Computed values

Compound	Case	Method	Remark	Formation energy for well-separated, fully charged defects [eV]
CsCl	Schottky pair, CsCl-type	RPA+ on HSE06's orbitals	not checked against measurements	1.47